DFT results

Sc3MoCo4 (space group P4/mmm) / DFT (r2SCAN) / energy of formation: -0.2 eV per atom